Computed values

According to r²SCAN, an O atom (bonded to 1 In, 1 Ga and 2 Zn; 2.82 Å from the defect) at an O vacancy (charge 0; the missing O was bonded to 2 In and 2 Zn; nearest metals Zn at 1.5 Å, Zn at 1.9 Å, In at 1.9 Å, In at 2.4 Å and Ga at 3.5 Å) in a-InGaZnO4 cooled at a rate of 270 × 10¹² K/s (remark: not checked against measurements; a learned potential made the glass; with the core hole its sign may differ) has an O 1s binding energy shift without final-state effects, relative to the O average in the defect-free film of 0.20 eV and a defect-induced initial-state shift in the O 1s binding energy of the same atom of 0.14 eV.